Relaxed structures from a DFT study of interstitial Ar at the 90° Shockley partial in Si (Fd-3m)

They can include metastable forms and reference structures, such as a clean host or a free molecule. Learned potentials proposed many of the starting structures, and made any amorphous part.

The defect in the dipole's cell (ArSi576), relaxed in r2SCAN:
577
Lattice="18.8602 -18.9094 0.0129 21.0645 18.9094 -0.0214 0 0 15.3992" pbc="T T T"
Si 19.65 -16.149 0.016
Si 21.836 -15.346 0.018
Si 15.079 -12.998 0.014
Si 21.743 -12.989 0.013
Si 17.298 -12.204 0.016
Si 23.927 -12.157 0.012
Si 10.558 -9.852 0.017
Si 17.261 -9.84 0.012
Si 23.902 -9.815 0.008
Si 19.484 -9.059 0.011
Si 19.505 -6.701 0.012
Si 26.132 -6.689 0.001
Si 8.26 -5.884 0.01
Si 15.068 -5.894 0.005
Si 21.728 -5.919 0.01
Si 28.347 -5.911 0.021
Si 21.813 -3.566 0.012
Si 28.399 -3.559 0.033
Si 15.16 -3.529 0.005
Si 3.686 -2.757 0.019
Si 17.431 -2.757 0.006
Si 24.037 -2.788 0.008
Si 17.718 -0.407 0.014
Si 1.094 0.397 0.027
Si 19.952 0.397 -0.002
Si 20.243 2.746 0.009
Si 34.035 2.701 0.012
Si 7.342 2.793 0
Si 13.739 2.896 0.017
Si 22.491 3.544 0.01
Si 29.33 3.532 0.044
Si 36.241 3.546 0.005
Si 15.947 3.606 0.008
Si 16.013 5.942 0.01
Si 22.612 5.902 0.007
Si 29.367 5.896 0.03
Si 18.225 6.708 0.005
Si 24.857 6.68 0.009
Si 31.628 6.662 -0.001
Si 24.891 9.046 0.005
Si 11.645 9.067 -0.01
Si 18.25 9.054 0.005
Si 13.851 9.83 0.025
Si 20.458 9.847 -0.001
Si 27.127 9.829 0.015
Si 20.427 12.203 -0.004
Si 27.104 12.204 0.001
Si 16.033 12.928 -0.012
Si 22.635 12.994 -0.005
Si 22.544 15.353 -0.009
Si 18.123 16.132 -0.013
Si 30.628 -2.822 0.15
Si 3.357 -0.397 0.079
Si 7.632 0.43 0.07
Si 13.832 12.164 0.057
Si 13.34 0.615 0.263
Si 31.307 -0.605 0.683
Si 11.129 0.62 1.255
Si 33.447 -0.634 1.689
Si 11.715 -3.424 1.806
Si 10.576 2.871 1.76
Si 16.339 -16.146 1.942
Si 18.537 -15.344 1.943
Si 18.429 -12.988 1.938
Si 25.028 -12.956 1.922
Si 13.902 -12.256 1.936
Si 20.635 -12.198 1.936
Si 13.894 -9.864 1.929
Si 20.598 -9.843 1.933
Si 27.189 -9.814 1.906
Si 16.132 -9.064 1.939
Si 29.407 -9.088 1.924
Si 9.431 -9.04 1.944
Si 22.805 -9.044 1.935
Si 29.404 -6.767 1.93
Si 16.16 -6.688 1.942
Si 22.828 -6.696 1.933
Si 9.434 -6.637 1.931
Si 18.405 -5.911 1.94
Si 25.043 -5.914 1.926
Si 11.685 -5.823 1.869
Si 25.123 -3.565 1.929
Si 4.838 -3.535 1.948
Si 18.5 -3.548 1.945
Si 33.781 -2.928 1.936
Si 20.747 -2.758 1.938
Si 14.05 -2.701 1.909
Si 20.985 -0.402 1.937
Si 27.547 -0.435 1.889
Si 23.233 0.395 1.909
Si 37.733 0.403 1.916
Si 23.583 2.741 1.933
Si 4.081 2.762 1.932
Si 16.957 2.756 1.939
Si 32.73 3.38 1.924
Si 19.183 3.545 1.938
Si 25.869 3.511 1.942
Si 6.23 3.611 1.904
Si 12.709 3.733 1.922
Si 32.727 5.798 1.919
Si 19.294 5.9 1.932
Si 25.978 5.883 1.932
Si 12.734 6.041 1.931
Si 14.949 6.741 1.935
Si 21.518 6.697 1.932
Si 8.344 6.773 1.861
Si 28.263 9.04 1.946
Si 14.955 9.069 1.945
Si 21.556 9.056 1.928
Si 17.157 9.843 1.931
Si 23.781 9.846 1.928
Si 17.126 12.184 1.929
Si 23.758 12.21 1.924
Si 19.316 12.986 1.922
Si 25.981 13.008 1.927
Si 19.224 15.336 1.914
Si 21.408 16.142 1.915
Si 21.099 18.501 1.926
Si 31.598 -6.002 2.019
Si 27.337 -2.788 1.959
Si 7.06 -2.706 1.955
Si 14.517 -0.373 2.01
Si 4.487 0.415 1.999
Si 16.732 0.402 1.964
Si 30.371 2.655 2.03
Si 28.243 6.646 1.975
Si 31.587 -3.674 2.087
Si 6.798 -0.339 2.106
Si 29.832 0.305 2.334
Si 11.227 -0.341 3.461
Si 34.294 0.34 3.696
Si 9.469 3.688 3.694
Si 26.091 -9.066 3.839
Si 12.775 -9.035 3.846
Si 26.092 -6.739 3.85
Si 12.788 -6.635 3.825
Si 10.656 -2.648 3.753
Si 24.271 -0.408 3.834
Si 36.596 -0.418 3.791
Si 1.118 0.405 3.845
Si 26.492 0.367 3.792
Si 33.994 2.704 3.822
Si 13.679 2.784 3.828
Si 36.219 3.532 3.833
Si 9.451 6.013 3.763
Si 20.418 12.192 3.848
Si 27.146 12.255 3.849
Si 22.625 12.984 3.847
Si 22.527 15.34 3.84
Si 18.123 16.142 3.84
Si 19.657 -16.146 3.868
Si 21.841 -15.34 3.869
Si 15.07 -13.012 3.856
Si 21.739 -12.99 3.861
Si 17.293 -12.214 3.86
Si 23.93 -12.192 3.857
Si 10.547 -9.875 3.863
Si 17.263 -9.85 3.858
Si 23.892 -9.849 3.855
Si 19.488 -9.062 3.858
Si 19.516 -6.702 3.858
Si 28.308 -6.037 3.852
Si 15.048 -5.873 3.865
Si 21.74 -5.907 3.857
Si 8.323 -5.804 3.865
Si 28.327 -3.73 3.86
Si 21.837 -3.553 3.855
Si 34.838 -3.628 3.889
Si 15.116 -3.495 3.872
Si 8.311 -3.389 3.853
Si 3.662 -2.767 3.864
Si 24.063 -2.763 3.851
Si 17.406 -2.745 3.871
Si 3.346 -0.406 3.869
Si 17.691 -0.395 3.932
Si 13.421 0.427 3.901
Si 19.953 0.397 3.892
Si 20.252 2.747 3.864
Si 26.972 2.697 3.881
Si 7.297 2.895 3.855
Si 22.501 3.542 3.86
Si 15.895 3.556 3.859
Si 29.354 5.819 3.92
Si 15.99 5.907 3.86
Si 22.622 5.906 3.854
Si 31.609 6.629 3.853
Si 18.207 6.686 3.855
Si 24.869 6.691 3.854
Si 11.643 6.778 3.851
Si 18.24 9.035 3.852
Si 11.639 9.098 3.857
Si 24.908 9.065 3.851
Si 13.858 9.82 3.876
Si 20.447 9.836 3.853
Si 27.148 9.866 3.862
Si 13.845 12.142 3.908
Si 16.029 12.943 3.866
Si 30.464 -2.87 4.024
Si 29.318 3.419 3.982
Si 7.707 0.605 4.121
Si 29.901 -0.622 4.545
Si 9.907 0.611 5.124
Si 27.68 -0.614 5.528
Si 10.444 2.855 5.627
Si 11.704 -3.437 5.738
Si 33.422 -0.437 5.711
Si 37.719 0.396 5.706
Si 8.359 6.753 5.713
Si 21.121 18.51 5.743
Si 16.309 -16.156 5.783
Si 18.516 -15.356 5.789
Si 18.418 -12.997 5.788
Si 25.027 -12.941 5.795
Si 13.943 -12.21 5.781
Si 20.626 -12.207 5.787
Si 20.589 -9.851 5.785
Si 13.915 -9.834 5.769
Si 27.196 -9.824 5.759
Si 9.429 -9.052 5.79
Si 16.149 -9.05 5.781
Si 22.796 -9.059 5.779
Si 29.401 -9.062 5.793
Si 9.433 -6.65 5.785
Si 16.176 -6.683 5.778
Si 22.815 -6.713 5.782
Si 29.399 -6.74 5.8
Si 31.604 -6.001 5.842
Si 18.42 -5.907 5.781
Si 25.026 -5.942 5.776
Si 11.678 -5.835 5.763
Si 4.824 -3.552 5.78
Si 25.084 -3.607 5.78
Si 18.522 -3.549 5.781
Si 27.295 -2.898 5.768
Si 20.771 -2.753 5.782
Si 33.71 -2.8 5.78
Si 7.031 -2.709 5.77
Si 14.008 -2.696 5.819
Si 21.045 -0.403 5.795
Si 4.329 0.41 5.818
Si 23.285 0.4 5.781
Si 16.941 2.75 5.789
Si 4.088 2.774 5.78
Si 23.591 2.75 5.786
Si 19.176 3.54 5.785
Si 25.867 3.525 5.788
Si 32.862 3.502 5.782
Si 6.242 3.633 5.799
Si 12.655 3.588 5.754
Si 12.702 5.932 5.761
Si 19.291 5.897 5.78
Si 25.97 5.892 5.784
Si 32.786 5.876 5.773
Si 14.914 6.698 5.784
Si 21.519 6.688 5.779
Si 28.228 6.661 5.815
Si 14.937 9.037 5.798
Si 21.556 9.048 5.776
Si 28.257 9.047 5.79
Si 17.147 9.811 5.778
Si 23.78 9.835 5.777
Si 17.128 12.15 5.776
Si 23.754 12.199 5.77
Si 19.312 12.984 5.771
Si 25.974 12.994 5.772
Si 19.227 15.342 5.766
Si 21.414 16.146 5.766
Si 31.581 -3.68 5.894
Si 6.534 -0.374 5.88
Si 14.246 -0.334 5.949
Si 16.563 0.409 5.852
Si 30.635 2.676 5.89
Si 31.236 0.369 6.177
Si 9.813 -0.372 7.307
Si 26.766 0.329 7.537
Si 10.406 -2.681 7.595
Si 24.439 -0.411 7.646
Si 34.529 0.366 7.595
Si 9.465 3.68 7.587
Si 9.442 6.002 7.64
Si 19.655 -16.148 7.712
Si 21.84 -15.345 7.715
Si 15.076 -12.998 7.711
Si 21.744 -12.988 7.711
Si 17.297 -12.202 7.714
Si 23.928 -12.158 7.711
Si 10.549 -9.87 7.716
Si 17.263 -9.837 7.711
Si 23.901 -9.817 7.707
Si 12.784 -9.056 7.696
Si 19.488 -9.052 7.71
Si 26.108 -9.035 7.685
Si 12.811 -6.67 7.674
Si 19.516 -6.692 7.711
Si 26.128 -6.695 7.7
Si 8.26 -5.885 7.709
Si 15.065 -5.898 7.704
Si 21.744 -5.902 7.708
Si 28.341 -5.93 7.721
Si 28.386 -3.585 7.729
Si 34.814 -3.636 7.682
Si 8.186 -3.512 7.697
Si 15.159 -3.532 7.704
Si 21.845 -3.543 7.71
Si 3.688 -2.756 7.718
Si 17.431 -2.758 7.705
Si 24.081 -2.754 7.703
Si 17.719 -0.407 7.712
Si 36.74 -0.413 7.657
Si 1.106 0.4 7.722
Si 19.955 0.397 7.694
Si 20.251 2.746 7.71
Si 27.022 2.69 7.673
Si 34.024 2.701 7.708
Si 7.342 2.792 7.699
Si 13.735 2.897 7.717
Si 22.504 3.541 7.712
Si 36.234 3.547 7.7
Si 15.942 3.608 7.708
Si 29.363 5.823 7.725
Si 16.011 5.943 7.71
Si 22.615 5.9 7.708
Si 31.611 6.637 7.699
Si 11.647 6.742 7.681
Si 18.223 6.708 7.705
Si 24.861 6.675 7.712
Si 24.893 9.042 7.706
Si 11.646 9.063 7.688
Si 18.25 9.052 7.705
Si 13.851 9.827 7.724
Si 20.457 9.847 7.7
Si 27.129 9.825 7.716
Si 20.428 12.202 7.695
Si 27.104 12.202 7.702
Si 16.025 12.938 7.687
Si 22.636 12.995 7.694
Si 22.547 15.353 7.69
Si 18.112 16.131 7.686
Si 3.365 -0.397 7.777
Si 7.632 0.429 7.769
Si 29.335 3.425 7.751
Si 13.83 12.159 7.756
Si 30.602 -2.854 7.855
Si 13.334 0.616 7.963
Si 31.141 -0.609 8.363
Si 11.126 0.62 8.956
Si 33.355 -0.61 9.355
Si 11.715 -3.425 9.504
Si 10.574 2.872 9.46
Si 16.347 -16.145 9.63
Si 18.542 -15.342 9.637
Si 18.432 -12.986 9.635
Si 25.027 -12.957 9.621
Si 13.902 -12.257 9.635
Si 20.637 -12.195 9.634
Si 13.894 -9.864 9.628
Si 20.6 -9.84 9.631
Si 27.188 -9.816 9.606
Si 16.133 -9.063 9.637
Si 29.407 -9.097 9.623
Si 9.432 -9.043 9.642
Si 22.808 -9.041 9.633
Si 29.404 -6.779 9.628
Si 16.163 -6.687 9.64
Si 22.833 -6.691 9.632
Si 9.434 -6.639 9.629
Si 18.408 -5.909 9.636
Si 25.048 -5.909 9.626
Si 11.685 -5.825 9.568
Si 25.135 -3.558 9.629
Si 4.839 -3.534 9.646
Si 18.507 -3.545 9.639
Si 33.754 -2.902 9.626
Si 20.757 -2.754 9.63
Si 14.048 -2.702 9.607
Si 21.019 -0.402 9.61
Si 27.61 -0.433 9.571
Si 23.287 0.388 9.561
Si 37.746 0.406 9.594
Si 23.616 2.736 9.625
Si 4.082 2.762 9.631
Si 16.955 2.756 9.636
Si 32.74 3.378 9.627
Si 19.181 3.546 9.633
Si 25.918 3.486 9.628
Si 6.231 3.611 9.603
Si 12.707 3.733 9.622
Si 32.726 5.796 9.62
Si 19.294 5.9 9.63
Si 25.989 5.864 9.626
Si 12.733 6.041 9.631
Si 14.948 6.741 9.636
Si 21.518 6.696 9.63
Si 8.344 6.771 9.561
Si 28.268 9.026 9.639
Si 14.955 9.068 9.645
Si 21.556 9.056 9.627
Si 17.156 9.842 9.627
Si 23.78 9.847 9.625
Si 17.126 12.183 9.621
Si 23.759 12.211 9.622
Si 19.316 12.985 9.62
Si 25.981 13.009 9.625
Si 19.225 15.335 9.608
Si 21.409 16.142 9.61
Si 21.109 18.502 9.614
Si 31.596 -6.011 9.719
Si 27.354 -2.789 9.657
Si 7.061 -2.706 9.655
Si 14.514 -0.373 9.706
Si 4.49 0.416 9.698
Si 16.727 0.402 9.657
Si 30.387 2.634 9.735
Si 28.253 6.625 9.665
Si 31.577 -3.687 9.788
Si 6.8 -0.338 9.805
Si 29.81 0.324 10.032
Si 11.227 -0.34 11.161
Si 34.323 0.342 11.338
Si 26.463 0.376 11.422
Si 9.467 3.689 11.396
Si 26.09 -9.067 11.538
Si 12.778 -9.031 11.545
Si 12.79 -6.632 11.523
Si 28.311 -6.048 11.549
Si 24.061 -2.764 11.548
Si 10.656 -2.648 11.452
Si 24.253 -0.408 11.521
Si 36.616 -0.416 11.459
Si 1.119 0.406 11.539
Si 34.025 2.706 11.509
Si 13.679 2.784 11.527
Si 22.504 3.539 11.542
Si 36.24 3.536 11.523
Si 22.624 5.903 11.549
Si 9.451 6.013 11.464
Si 24.871 6.688 11.542
Si 18.239 9.035 11.549
Si 24.909 9.063 11.544
Si 20.419 12.192 11.546
Si 27.147 12.254 11.544
Si 22.625 12.984 11.545
Si 22.527 15.34 11.537
Si 18.126 16.142 11.529
Si 19.657 -16.146 11.565
Si 21.841 -15.341 11.567
Si 15.076 -13.008 11.554
Si 21.739 -12.991 11.56
Si 17.297 -12.211 11.558
Si 23.93 -12.192 11.556
Si 10.55 -9.87 11.562
Si 23.891 -9.85 11.554
Si 17.265 -9.847 11.557
Si 19.489 -9.061 11.556
Si 19.516 -6.702 11.556
Si 26.091 -6.74 11.551
Si 15.05 -5.87 11.562
Si 21.739 -5.908 11.555
Si 8.323 -5.804 11.562
Si 28.337 -3.744 11.555
Si 21.835 -3.553 11.551
Si 34.841 -3.629 11.564
Si 15.118 -3.494 11.568
Si 8.311 -3.389 11.553
Si 3.662 -2.767 11.562
Si 17.408 -2.745 11.564
Si 3.347 -0.405 11.566
Si 17.696 -0.394 11.617
Si 13.421 0.427 11.6
Si 19.96 0.396 11.563
Si 20.254 2.746 11.553
Si 26.99 2.695 11.595
Si 7.296 2.896 11.556
Si 15.894 3.556 11.557
Si 29.363 5.82 11.621
Si 15.99 5.907 11.56
Si 31.616 6.636 11.553
Si 18.206 6.686 11.553
Si 11.642 6.778 11.552
Si 11.64 9.098 11.559
Si 13.858 9.819 11.578
Si 20.447 9.836 11.552
Si 27.149 9.864 11.552
Si 13.846 12.142 11.608
Si 16.031 12.943 11.554
Si 30.467 -2.861 11.72
Si 29.349 3.419 11.691
Si 7.706 0.606 11.822
Si 29.887 -0.625 12.247
Si 9.906 0.611 12.824
Si 27.511 -0.687 13.173
Si 10.444 2.855 13.327
Si 11.706 -3.435 13.437
Si 33.553 -0.473 13.363
Si 37.723 0.396 13.393
Si 8.359 6.755 13.414
Si 21.123 18.51 13.436
Si 16.313 -16.156 13.482
Si 18.518 -15.357 13.489
Si 18.418 -12.999 13.487
Si 25.026 -12.94 13.495
Si 13.963 -12.188 13.481
Si 20.625 -12.21 13.487
Si 20.584 -9.857 13.485
Si 13.925 -9.818 13.469
Si 27.197 -9.822 13.459
Si 22.791 -9.067 13.479
Si 29.402 -9.057 13.494
Si 9.431 -9.047 13.488
Si 16.157 -9.041 13.48
Si 16.178 -6.677 13.477
Si 22.802 -6.725 13.482
Si 29.402 -6.734 13.502
Si 9.434 -6.646 13.484
Si 25.01 -5.959 13.477
Si 31.609 -5.993 13.541
Si 18.42 -5.906 13.48
Si 11.68 -5.832 13.462
Si 4.822 -3.552 13.479
Si 25.053 -3.63 13.482
Si 18.518 -3.548 13.478
Si 27.269 -2.959 13.46
Si 20.764 -2.756 13.477
Si 33.739 -2.83 13.472
Si 7.03 -2.709 13.469
Si 14.01 -2.695 13.517
Si 21.017 -0.403 13.479
Si 4.325 0.409 13.519
Si 16.572 0.408 13.545
Si 23.241 0.404 13.46
Si 16.944 2.749 13.485
Si 4.085 2.774 13.481
Si 23.57 2.751 13.478
Si 19.178 3.538 13.477
Si 25.837 3.54 13.474
Si 32.937 3.55 13.468
Si 6.239 3.634 13.499
Si 12.656 3.588 13.454
Si 12.702 5.933 13.462
Si 19.292 5.896 13.478
Si 25.966 5.903 13.477
Si 32.812 5.912 13.471
Si 14.914 6.698 13.485
Si 21.52 6.687 13.475
Si 28.225 6.677 13.505
Si 14.938 9.038 13.499
Si 21.556 9.047 13.474
Si 28.256 9.058 13.483
Si 17.148 9.812 13.475
Si 23.781 9.834 13.472
Si 17.13 12.151 13.469
Si 23.753 12.198 13.467
Si 19.313 12.985 13.469
Si 25.974 12.993 13.469
Si 19.228 15.342 13.461
Si 21.415 16.146 13.463
Si 31.592 -3.669 13.589
Si 6.531 -0.373 13.581
Si 14.252 -0.333 13.646
Si 30.743 2.739 13.577
Si 31.432 0.358 13.794
Si 9.813 -0.372 15.007
Ar 29.093 0.768 14.96
Si 10.407 -2.681 15.295
Si 26.505 0.291 15.255
Si 34.565 0.365 15.294
Si 9.465 3.681 15.286
Si 9.443 6.003 15.34
Si 12.792 -9.045 15.396
Si 26.11 -9.03 15.385
Si 12.814 -6.662 15.374
Si 34.833 -3.651 15.383
Si 8.185 -3.511 15.397
Si 24.266 -0.444 15.374
Si 36.767 -0.409 15.357
Si 26.924 2.723 15.384
Si 11.647 6.745 15.382
